molybdenum interstitial in amorphous TiO₂, net charge +6, mean of the cells
functional: RPA on r²SCAN's orbitals
remark: not checked against measurements; a learned potential made the glass; a saddle is unconfirmed; a lower path may be missing; from 1 of 3 cells
barrier change versus r2SCAN for 10 Å migration from the most stable site: -0.13 eV